Simulation summary

Formula & Symmetry & Functional & Main component V$_{zz}$ of the EFG tensor at C [×10²¹ V/m²] & Asymmetry parameter of the electric field gradient at C & Main component V$_{zz}$ of the EFG tensor at S [×10²¹ V/m²] & Asymmetry parameter of the electric field gradient at S & S quadrupolar coupling magnitude [MHz] & Highest pure quadrupole resonance frequency of sulfur [MHz] \\
\hline
La$_5$CS$_4$ & #87 & DFT-r2SCAN & 1.32 & 0.00 & 1.12 & 0.53 & 1.87 & 0.980 \\